First-principles data

* Σ55 (756)[11-2] symmetric tilt grain boundary in fcc Ir: PBEsol (remark: the same calculation in r2SCAN missed its lab check) γGB 1.658 J/m²
* the asymmetric 45.0° grain boundary (4 -4 1)/(-1 -14 10) (Σ99) in fcc Cu: PBEsol (remark: not checked against measurements) γGB 1.05 J/m²
* the Σ21 (541)[-111] symmetric tilt grain boundary in CsCl-type NiAl: RPBE (remark: not checked against measurements) γGB 1.022 J/m²
* the Σ97 (978)[11-2] symmetric tilt grain boundary in bcc W: r2SCAN (remark: this method missed its lab check) γGB 2.746 J/m², excess volume per area, ΔV/A 0.31 Å
* asymmetric 78.6° tilt grain boundary about [110], (0 0 1)/(-7 7 2) in bcc Mo: RPBE (remark: not checked against measurements) γGB 1.67 J/m²
* [111] asymmetric tilt GB, 56.4°, (5̄ 9 4̄)/(1̄8 7 11), in fcc Rh: RPBE (remark: not checked against measurements; may depend on the cell's size) γGB 1.16 J/m²
* Σ21 (111) twist grain boundary in diamond-cubic Si: HSE06 (remark: not checked against measurements) γGB 0.604 J/m²
* Al (fcc) Sigma 21 (541)/[1̄11] symmetric tilt grain boundary: PBEsol (remark: the same calculation in r2SCAN missed its lab check) γGB 0.503 J/m²